First-principles data

When cubic AuYCa₂O₆ (Fm-3m) is calculated with LDA (remark: doubtful), the effective mass of electrons is 0.45 m0.